Calculated properties

rhombohedral NaSc₃Cl₈ (R3̄m) by r2SCAN+rVV10 -> occupation n_3d per Sc atom 1.5, centre of gravity of the occupied Sc 3d states with respect to the Fermi energy -3.98 eV, occupation n_3p per Cl atom 5.5, centre of gravity of the occupied Cl 3p states with respect to the Fermi energy -5.95 eV
tetragonal Ba₂LaNbO₆ (I4/m) by DFT-r2SCAN -> occupation n_4d per Nb atom 2.5, mean energy of the filled niobium 4d states measured from the valence band edge -3.02 eV, occupation n_2p per O atom 5.0, mean energy of the filled oxygen 2p states measured from the valence band edge -1.49 eV